At the r²SCAN level, InMgNbZn [Pmmm, No. 47] shows a quadrupole coupling size (Nb) of 17.6 MHz, a highest NQR line (Nb) of 2.75 MHz, a field gradient Vzz (Zn) of 6.20 ×10²¹ V/m², a field gradient's asymmetry (Zn) of 0.60, a quadrupole coupling size (Zn) of 18.3 MHz and a highest NQR line (Zn) of 5.17 MHz.

According to r²SCAN, C$_2$SbZr$_4$ [Cmcm, No. 63] has a reflectance (450 nm) of 43 %, a reflectance (550 nm) of 41 %, a reflectance (633 nm) of 46 % and a reflectance (650 nm) of 47 %.

At the r2SCAN+rVV10 level, Co(IO$_3$)$_2$·4H$_2$O [P2$_1$/c, No. 14] shows a mean Bader charge (Co) of 1.46 e, a mean Bader charge (H) of 0.64 e, a mean Bader charge (I) of 2.68 e and a mean Bader charge (O) of -1.19 e.

According to r2SCAN+rVV10, Cl$_4$Cs$_2$NaTl [P2/m, No. 10] has an energy above hull of 74 meV/atom, a cohesive energy of 3.22 eV/atom, a density of 3.92 g/cm³ and a formation energy with spin-orbit coupling of -1.915 eV/atom.